Simulation summary

Ta₂Ti₂Mo₅ (Fmm2) by LDA (remark: doubtful: it includes the strain energy of another functional's geometry) -> energy of mixing from Ti4Mo5 and Ta4Mo5 in the Fmmm structure 3.194 meV/atom